Formula, Space group, System, Functional, Remark, Result
zinc-blende Ge0.5Si0.5, #216, "Mg-on-Si substitution, ordered configuration, charge state 0, spin S = 2/2, n_def = 1 × 10²⁰ cm⁻³", PBEsol (partly with r2SCAN force constants) + T-matrix and Boltzmann transport, "the same calculation in r2SCAN missed its lab check; leaves out scattering by the defect's spin or reorientation; the change in the bonds probably reaches beyond the atoms calculated; rough, as its electronic state depends on the k-points; the real, disordered material conducts heat much less well", mean defect scattering rate of 0.5 THz phonons 0.077 ns⁻¹; mean defect scattering rate of 1 THz phonons 1.5 ns⁻¹; mean defect scattering rate of 1.5 THz phonons 15 ns⁻¹; mean defect scattering rate of 2 THz phonons 150 ns⁻¹; mean defect scattering rate of 3 THz phonons 87 ns⁻¹; mean defect scattering rate of 4 THz phonons 87 ns⁻¹
cubic diamond (C), -, "Cr on a lattice site, defect charge -1, spin moment 1 μ_B, 1×10²⁰ defects per cm³, phonon-electron scattering not included", r2SCAN + T-matrix and Boltzmann transport, "this method missed its lab check on dopants that give free carriers; leaves out scattering by the defect's spin or reorientation; rough, as its electronic state depends on the k-points", mean defect scattering rate of 4 THz phonons 1.3 ns⁻¹; mean defect scattering rate of 6 THz phonons 22 ns⁻¹; mean defect scattering rate of 8 THz phonons 580 ns⁻¹; mean defect scattering rate of 12 THz phonons 76 ns⁻¹; mean defect scattering rate of 16 THz phonons 150 ns⁻¹; mean defect scattering rate of 24 THz phonons 110 ns⁻¹